compound & space group & theory & remark & Cd$_{2}$Ge$_{2}$P$_{3}$As–Cd$_{2}$Sn$_{2}$P$_{3}$As mixing energy (C2 endmembers as reference) [meV/atom] \\
\hline
Cd$_{2}$SnGeP$_{3}$As & P1 & PBEsol+D3(BJ) & doubtful: it includes the strain energy of another functional's geometry & 3.221 \\